DFT results

CaCl2-type platinum dioxide
functional: DD-r²SCANH with spin-orbit coupling
DD-r2SCANH minimum direct gap minus fundamental gap: 0.22 eV

MgPdGa in P6_3/mmc, #194
functional: r²SCAN, for the best-conducting or the mean polarisation
E_pl of the lowest plasmon mode (best-conducting or average polarization): 14.26 eV

K2AgAsCl6 in Fm-3m, #225
functional: r²SCAN+rVV10
electron DOS mass: 0.89 m₀
lightest principal electron mass: 0.36 m₀
m*_e along the heaviest axis: 0.36 m₀
energy separation to the next conduction band at the CBM: 2.37 eV
valence-band DOS effective mass: 1.00 m₀
smallest principal effective mass of holes: 0.38 m₀

TiOF2 (titanium oxyfluoride) in C2, #5
functional: r²SCAN, of the electrons alone, at long wavelengths
refr. index: 1.915
linear birefringence: 0.472

AgGaGeSe4 in I-4
functional: TASK
excess of the minimum direct energy gap over E_g (DFT, TASK functional): 0.11 eV

Zr4InC3 in R-3m, #166
functional: GGA-PBEsol
electrical resistivity at 300 K: 19.9 micro-ohm cm

Li2HF in P-3m1, #164
functional: r²SCAN
magnetic moment: 0.00 Bohr magnetons per atom

KMgH3 (potassium magnesium hydride) in Pm-3m, #221
functional: HSE
computed minimum direct band gap: 5.92 eV

Cs2NaNbS4 in I-42m
functional: r²SCAN+rVV10
maximum thickness-mode coupling k_t² for longitudinal bulk acoustic waves: 10.9 %
piezoelectric coefficient e_33 along the direction of its maximum: 0.43 C m⁻²
hydrostatic piezoelectric strain constant: 0.0 pC/N

PbSnI4 in C2/m
functional: rev-vdW-DF2
density: 5.54 g/cm³
energy relative to competing phases: 0 meV atom⁻¹

HgIn2S2 in P-3m1, #164
functional: r²SCAN+rVV10
magnetic moment: 0.00 Bohr magnetons per atom

KYBeSe3 in Cmcm, #63
functional: HSE
computed minimum direct band gap: 3.04 eV

Th2CP in R-3m, #166
functional: r²SCAN
electrical resistivity of a square nanowire 8 nm wide at 300 K (r2SCAN): 69.2 micro-ohm cm

BiP in Cmc21
functional: r²SCAN
magnetic moment: 0.00 Bohr magnetons per atom

K2OsNCl5 in Pnma, #62
functional: r²SCAN+rVV10
formation energy: -1.29 eV atom⁻¹

Cs2O2 in Immm
functional: r²SCAN, of the electrons alone, at long wavelengths
refr. index: 1.723
linear birefringence: 0.021

Rh2IrPt4Cu2 in I4mm, #107
functional: r²SCAN+rVV10
average 700–1350 nm optical absorption per particle volume for a small spherical nanoparticle in water: 1.8 μm² per μm³
average 400–700 nm optical absorption per particle volume for a small spherical nanoparticle in water: 10.6 μm² per μm³

ThGeTe in I4/mmm, #139
functional: r²SCAN
atomic volume: 27.4 A^3/atom

LaSbTe in Pnma, #62
functional: r²SCAN+D4
computed energy band gap: 0.00 eV

LiAl (lithium aluminide) in Pm-3m, #221
functional: GGA-PBEsol
computed energy band gap: 0.00 eV
experiment: LiAl (NaTl type, Fd-3m): band gap 0 eV (metallic, no gap)

AlGe2HTe in P3m1
functional: r²SCAN+rVV10
magnetic moment: 0.00 Bohr magnetons per atom

Li4ZnP2 in Pmm2, #25
functional: a learned potential, quasi-harmonic to first order, on a structure that the potential relaxed and DFT didn't
average linear thermal expansion coefficient at 300 K (machine-learning potential): 24.6 10⁻⁶/K
Grüneisen γ (300 K, ML potential): 1.55
MLIP-predicted isochoric thermal pressure coefficient at 300 K: 3.78 MPa/K
axial thermal expansivity along a at T = 300 K using a machine-learned force field: 30.2 10⁻⁶/K
linear thermal expansivity parallel to b at T = 300 K (machine-learned force field): 19.6 10⁻⁶/K
linear thermal expansion coefficient α_c at 300 K calculated with a machine learning interatomic potential: 24.0 10⁻⁶/K

CaAl2As2 in R-3m, #166
functional: r²SCAN+rVV10
hole effective mass in the heaviest direction: 0.53 m₀
separation ΔE between the top valence band and the next lower band at the hole band edge: 1.52 eV
smallest splitting between the lowest and next conduction bands near the conduction band minimum: 0.24 eV
smallest energy separation to the next band among states near the valence band maximum: 1.42 eV
average effective mass of the heavier carrier: 0.35 m₀
electron vs. hole anisotropy contrast: 31.8

B2 osmium monosilicide
functional: r²SCAN
minimum over directions of the r2SCAN phonon-limited resistivity ρ at 300 K: 4.63 micro-ohm cm
resistivity ratio of the least conductive to the most conductive direction at the r2SCAN level: 1
r2SCAN electron-phonon resistivity at 77 K in the Ziman approximation: 0.75 micro-ohm cm
phonon-limited TCR at 300 K: 0.371 % per K
Drude momentum relaxation time at T = 300 K calculated with r²SCAN: 27.3 fs
ħω_p (r²SCAN): 6.22 eV

BaTiSe3 (barium titanium selenide) in Cmc2_1, #36
functional: r²SCAN+rVV10
magnetic moment: 0.00 Bohr magnetons per atom

YRhSi in Pnma
functional: r²SCAN
average 700–1350 nm optical absorption per particle volume for a small spherical nanoparticle in water: 6.7 μm² per μm³
average 400–700 nm optical absorption per particle volume for a small spherical nanoparticle in water: 15.1 μm² per μm³

RhAs2 (rhodium diarsenide) in P2_1/c, #14
functional: r²SCAN
remark: without LO-TO splitting
highest phonon wavenumber at q = 0 (without LO–TO splitting): 296 cm⁻¹

Lu2TiO5 in P-1, #2
functional: r²SCAN
density: 8.02 g/cm³
energy relative to competing phases: 27 meV atom⁻¹
cohesive energy (E_coh): 7.11 eV atom⁻¹

hexagonal InGaO3 in P63/mmc
functional: r²SCAN+rVV10
density: 6.76 g/cm³
energy relative to competing phases: -5 meV atom⁻¹
cohesive energy (E_coh): 4.88 eV atom⁻¹

NaAuSi in Imm2, #44
functional: isotropic Eliashberg theory in PBEsol
isotropic Eliashberg T_c: 0.0 K

Li4AgH3 in R-3m, #166
functional: r²SCAN
minimum principal-axis plasma energy ħω_p,min: 1.16 eV
total solar absorptance of a smooth, flat surface: 47 %
second-highest principal plasma energy divided by the highest: 1

K2S in Pnma
functional: r²SCAN+rVV10
magnetic moment: 0.00 Bohr magnetons per atom